Compound & Space group & System & Theory & Calculated VBM–CBM gap [eV] & expt. \\
\hline
AgCuSe2 (silver copper selenide) & C2/m & - & HSE06 & 0.0 & - \\
Na4Sr2SiAs4 & Cc & - & HSE06 & 1.3 & - \\
Ge2Se3 & P-3m1 & - & optB86b-vdW & 0.0 & Ge2Se3 (amorphous): optical gap 1.8 eV \\
AgCd2AlSe2S2 & Cm & - & HSE06 & 1.6 & - \\
HfPt intermetallic & P-3m1 & no spin & r2SCAN & 0.0 & - \\
Hf4BN3 & Pm-3m & - & r2SCAN & 0.0 & - \\
TaRhGe & Pnma & - & r2SCAN & 0.0 & - \\
MgHgSi2P4 & I-4 & - & an optimally tuned hybrid with spin-orbit coupling & 2.3 & - \\